formula; space group; system; theory; remark; result; measured
bare Mo(110); -; bis(tert-butylimido)bis(dimethylamido)molybdenum adsorbed, 1.54 nm² cell; transition-state theory on optB88-vdW//r2SCAN+rVV10; not checked against measurements; "Arrhenius Ea for molecular desorption at 250 °C 4.69 eV; log10 of the first-order rate constant for molecular desorption in s⁻¹ at 150 °C -31.9; log10 of the first-order rate constant for molecular desorption in s⁻¹ at 250 °C -21.2; log10 of the first-order rate constant for molecular desorption in s⁻¹ at 350 °C -14.0; log10 of the first-order rate constant for molecular desorption in s⁻¹ at 450 °C -8.8"; -
the reaction Ru(CH2CHCHCH2)(CO)3(g) + 11/2 O2(g) → Ru(s) + 4 CO2(g) + 3 CO(g) + 3 H2O(g); -; -; r2SCAN+rVV10//rev-vdW-DF2; this method missed its lab check, putting depositions too far uphill; "reaction energy without zero-point or thermal corrections -20.35 eV; reaction Gibbs energy at 200 °C with all gaseous species at partial pressures of 1 bar -22.59 eV; reaction Gibbs energy at 300 °C with all gaseous species at partial pressures of 1 bar -23.05 eV; reaction Gibbs energy at 400 °C with all gaseous species at partial pressures of 1 bar -23.52 eV"; -
amorphous multicomponent oxide with In, Ga and Zn cations in a mole ratio of 1:3:6; -; "O atom (neighbours Ga at 1.87 Å (which has 4 O), Zn at 1.98 Å (4 O), Ga at 2.21 Å (4 O), Zn at 2.21 Å (4 O), Zn at 2.49 Å (5 O); 2.88 Å from the defect) at an O vacancy (charge +1; the missing O was bonded to 1 Ga and 2 Zn; nearest metals Zn at 1.8 Å, Ga at 1.8 Å, Ga at 2.8 Å, Zn at 2.9 Å and Zn at 3.4 Å)"; LAK on r2SCAN geometries; "a learned potential made the glass; it may ionize in a larger cell; this form is never the stable one in HSE06"; "spin-up minus spin-down s-electron count in the atomic PAW sphere 0.007 electrons; p component of the local spin magnetization in the PAW sphere 0.036 electrons"; -
amorphous In-Ga-Zn oxide (In:Ga:Zn = 2:1:2); -; O atom (bonded to 2 Ga and 1 Zn at 1.81 to 1.95 Å), defect-free, quenched sample 1; r2SCAN with semicore states; "such values missed their lab check; a learned potential made the glass"; nuclear quadrupole coupling constant C_Q of ¹⁷O 5.18 MHz; -
α-cristobalite SiO2(101) with 4.9 single silanols per nm²; -; "gain peak (mostly the antisymmetric C-H stretch of CH3 bonded to N; the lower in wavenumber of 2 such) in the infrared difference spectrum (after less before, reacting groups only, field normal to the surface, 20 cm-1 line width) of the step O-H* + HfCp(NMe2)3 → O-Hf(C5H5)(NMe2)2* + HNMe2, 1.6 nm² cell"; r2SCAN+rVV10; "not checked against measurements; the product may have lower forms"; infrared intensity per cell of a single line as high as the gain peak 43 km/mol; -
zinc-blende ZnSe; F-43m; P on Se's site; r2SCAN with HSE06 band edges + a polaron self-interaction correction; "may be too deep; the host's gap may be too narrow; this method missed its lab check"; "acceptor ionization energy (0/−) 0.55 eV; (0/−) charge transition level below the CBM 1.88 eV"; ZnSe (F-43m): defect level above the valence band 600 meV (for P, acceptor)
zinc blende AlN doped with 8.33% B on the cation sites; -; zero external stress, random alloy modelled by one Al₄₄B₄N₄₈ SQS; DFT-r2SCAN; not checked against measurements; energy relative to the wurtzite phase 44.4 meV per formula unit; -
amorphous In-Ga-O with In:Ga = 3:1; -; In atom (bonded to 5 O at 2.02 to 2.22 Å), quenched, defect-free, sample ID 2; LAK on r2SCAN geometries; "such values missed their lab check, which had only other elements; a learned potential made the glass; the sign means little, as η is near 1"; ¹¹⁵In nuclear quadrupole coupling constant (C_Q) -279 MHz; -
m-HfO₂; -; Cu substitutional on Hf, net magnetization 2 μB (q = +1), 1 μB (q = 0); DFT-HSE06; "the same atoms are lower as another defect; the spin is unsure; the host itself traps this carrier about as well"; "(+/0) charge transition level above the VBM 0.35 eV; donor ionization energy (+/0) 5.37 eV"; -
tetragonal (P42/nmc) ZrO2 with Y on 3.12% of the cation sites and F on 1.56% of the anion sites; -; stress-free, one quasi-random Zr31YO63F cell; DFT-r2SCAN; not checked against measurements; "shortest lattice parameter of the pseudocubic cell 5.103 Å; intermediate pseudocubic lattice parameter 5.103 Å; longest pseudocubic lattice parameter 5.234 Å"; -
decomposition CH₃C* → CH₂C* + H* over Si-terminated IrSi(011), indexed with b < a < c; -; -; RPBE//rev-vdW-DF2; not checked against measurements; ΔE_rxn (species adsorbed separately) 0.14 eV; -
reaction Rh(EtCp)(chd)(g) + 13 (CH3)2NNH2(g) → Rh(s) + 13 CH3NCH2(g) + 13 HCN(g) + 43/2 H2(g); -; chd: 1,3-cyclohexadiene; ωB97M(2) with measured sublimation enthalpies; the same calculation in ωB97M-V missed its lab check; ΔH(298 K) of reaction 17.26 eV; -
reconstructed bare β-Ga₂O₃(010) after substitution of F for O (10.2 O sites per nm², 2 F per site); -; 1.37 nm^2 surface supercell; r2SCAN+rVV10; a rebuilt layer, which a real surface needn't reach; "vacuum-referenced VBM of the slab's upper half -9.21 eV; conduction band edge of the slab's upper half on the absolute (vacuum) scale -4.79 eV"; -
gas-phase reaction LaCl3(OH2) → LaCl3 + H2O; -; -; PBE0-D3(BJ); not checked against measurements; "BDE at 298 K 91.6 kJ mol⁻¹; entropy of reaction, ΔS_rxn (T = 298 K, P = 1 bar) 126 J/(mol K)"; -
w-Al₀.₆₇Sc₀.₃₃N(0001) capacitor (Al(111) electrodes, shorted, V = 0); -; 8 cation planes thick, ordered alloy with zigzag chains of the rarer cation, fcc Al strained to fit the film, abrupt single-domain model, with 1/3 O added for each outermost cation at its top interface, polarized away from the top interface; TASK on r2SCAN+rVV10 geometries; "not checked against measurements; an electrode reconstructed"; out-of-plane electric field Ez inside the film (negative if antiparallel to P) -5.8 MV/cm; -
an isolated pair of neutral Se and La atoms; -; lowest electronic state found; scalar-relativistic r2SCAN; -; "HOMO energy at 1.3 Å -2.95 eV; HOMO energy at 1.4 Å -2.49 eV; HOMO energy at 1.5 Å -2.78 eV; HOMO energy at 1.6 Å -2.82 eV; HOMO energy at 1.8 Å -3.08 eV; HOMO energy at 2 Å -3.27 eV"; -
gas-phase dissociative electron attachment e⁻ + NHSiMe3 → SiMe3 + NH⁻; -; parent molecule: trimethylsilylaminyl radical; r2SCAN-D4//ωB97X-D3(BJ); not checked against measurements; minimum energy thermochemically required for the reaction at 0 K 3.54 eV; -
gas-phase dissociative ionization e⁻ + PCl2(OtBu) → PCl(OtBu) + Cl⁺ + 2 e⁻; -; -; ωB97M-V//ωB97X-D3(BJ); not checked against measurements; minimum energy thermochemically required for the reaction at 0 K 16.51 eV; -
the gas-phase reaction InF(OH)2 → InF(OH) + OH; -; -; ωB97M(2)//PBE0-D3(BJ); not checked against measurements; BDE at 298 K 346.2 kJ mol⁻¹; -
gas-phase dissociative electron attachment e⁻ + EtCOMe → CH3CH2C(O)CH2⁻ + H; -; parent molecule: 2-butanone; ωB97M-V//ωB97X-D3(BJ); not checked against measurements; minimum energy thermochemically required for the reaction at 0 K 2.36 eV; -
low-density amorphous structure of InGaZnO₄ at 4.75 grams per cubic centimetre; -; "O atom (bonded to 1 In, 1 Ga and 1 Zn; 2.79 Å from the defect) at an O vacancy holding one H (charge +1; as H on metal; the missing O was bonded to 2 In and 1 Ga; nearest metals Ga at 1.8 Å, In at 2.3 Å, In at 2.7 Å, Zn at 3.2 Å and In at 3.5 Å)"; HSE06 on r2SCAN geometries; "such values missed their lab check; a learned potential made the glass"; nuclear quadrupole coupling constant C_Q of ¹⁷O 5.79 MHz; -
clean Cu(111); -; "reaction Hf(OtBu)4 → C16H35HfO4* + H* (by C-H scission; Hf(OtBu)4 = tetrakis(tert-butoxo)hafnium) at a full inhibitor layer of 3-hexyne (bound by hexyne → C6H9* + ½ H2; 2.7 per nm²), surface cell area 1.48 nm², p = 10 Pa"; transition-state theory on rev-vdW-DF2//r2SCAN+rVV10; "not checked against measurements; the inhibitors move aside, over an unknown barrier; with estimated vibrations"; "Arrhenius activation energy at 250 °C, relative to the adsorbed state 2.42 eV; log10 of the rate constant from the adsorbed state in s⁻¹ at 250 °C -11.7; log10 of the back-reaction rate constant in s⁻¹ at 250 °C 4.6; log10 of the reaction probability at 250 °C -25.0"; -
clean Ir(111); -; Al atom (bonded to O and 2 C, and to 2 Ir of the surface) of intact adsorbed AlMe2(OiPr), adsorbate coverage of 0.98 per nm²; RPBE ΔSCF on r2SCAN+rVV10 geometries; "not checked against measurements; partly dissociated, with a bond stretched by over 18%"; core-level Al 2p3/2 binding-energy shift (relative to Al bonded to O and 2 C in gaseous AlMe2(OiPr), after adding the adsorbate-free surface's work function) -1.07 eV; -
a-Al₂O₃ with an OH site density of 7.2 sites/nm²; -; reaction O-H* + InCp → O-In* + CpH (InCp = (cyclopentadienyl)indium), simulation cell cross-section 1.11 nm²; optB88-vdW//r2SCAN+rVV10; "not checked against measurements; one patch of a glass that a learned potential made; the slab has a lower form"; "energy of the adsorbed products relative to the separated reactants -1.03 eV; energy of the separated products relative to the separated reactants -0.46 eV; E_des of the gaseous product 0.57 eV"; -
Ge(001)-(2×1):H at an in-plane strain of +1.5%; -; reaction H* + H* → H2(g) (recombinative desorption) at the two atoms of one dimer (Ge-H and Ge-H), periodic surface cell, 2.64 nm²; r2SCAN+rVV10; -; "zero-point vibrational energy correction to the barrier height -0.12 eV; ZPE correction to the reaction energy, with separated products as the final state -0.13 eV"; -
gas-phase reaction SiH2I2 → SiI2 + H2; -; -; rev-vdW-DF2//PBE0-D3(BJ); not checked against measurements; reaction enthalpy at 298 K 108.6 kJ mol⁻¹; -
an intermediate of the gas-phase ligand exchange TiI4 + BH3 → TiHI3 + BH2I; -; singlet, with both the old and the new bonds; r2SCAN-D4//ωB97X-D3(BJ); not checked against measurements; H(298 K) − ΣH(free reactants, 298 K) -73.2 kJ mol⁻¹; -
C1 (CaF2-type) CoSi₂ with Sn substituted on Si sites at the Σ11 (113)[11̄0] symmetric tilt grain boundary; -; solute coverage of one atom per 0.94 nm²; DFT-PBEsol; "not checked against measurements; the fracture surfaces are metastable"; change in ideal work of separation per segregant atom, Rice-Wang thermodynamic model, segregant at its most favourable site on either fracture surface (negative if embrittling) -1.39 eV; -
SiI₂ on Si-terminated Mo₅Si₃(110); -; -; rev-vdW-DF2; this method missed its lab check; "binding energy to the surface (negative if bound) -2.82 eV; formation energy w.r.t. HI(g) + SiH₄(g) + H₂(g) -2.91 eV"; -
gaseous Al(iPr)Cl2; -; name: dichloro(isopropyl)aluminium; ωB97X-D3(BJ); -; "Hirshfeld charge on Al 0.54 e; Hirshfeld partial charge of the i-Pr group -0.12 e; Hirshfeld (stockholder) charge of each Cl atom -0.21 e"; -
Mg-doped tetragonal (P42/nmc) HfO₂ with Mg on 3.12% of cation sites and compensating vacancies on 1.56% of O sites; -; epitaxially strained to the (001) plane of the polar phase at +1% biaxial strain, in its own lowest-energy orientation, single Hf₃₁MgO₆₃ SQS; r2SCAN+rVV10; the tetragonal cell is distorted, and is tetragonal only on average; "mean BEC of Mg 2.25 e; mean BEC of Hf 5.16 e; mean BEC of O -2.58 e"; -
m-ZrO₂; -; Au substitutional on Zr, dopant-favourable growth limit, (Δμ_Au, Δμ_Zr) = (0, -9.04) eV with respect to the elements; r2SCAN with HSE06 band edges; not checked against measurements; "formation energy in the +1 charge state with the Fermi level at the valence band maximum 2.13 eV; formation energy in the 0 charge state with the Fermi level at the valence band maximum 3.92 eV; formation energy in the -1 charge state with the Fermi level at the valence band maximum 5.13 eV; formation energy in the -2 charge state with the Fermi level at the valence band maximum 8.44 eV; formation energy in the -3 charge state with the Fermi level at the valence band maximum 11.81 eV; defect formation energy with EF halfway between the VBM and CBM 2.53 eV"; -